Simulation summary

Calculations on O on N's site next to a vacancy of B in BN (F-43m) (charge 0, spin 1, about C3v symmetry, nucleus: B with 4 N at 1.56 Å, 2.88 Å from the atom with the most spin, mean of 6 alike) with r²SCAN on HSE06 geometries (remark: in a test radical the isotropic part was over 25% off the all-electron value) yield an isotropic ¹¹B hyperfine coupling a of -1.31 MHz and an axial ¹¹B hyperfine coupling b (A∥ = a + 2b) of 0.36 MHz.